Simulation summary

We ran optB86b-vdW on Pb2MgS2Se (#44) (+1.5% isotropic strain within the (100) plane) (remark: doubtful) and found that its hole conductivity effective mass (directional harmonic mean) is 0.348 m₀.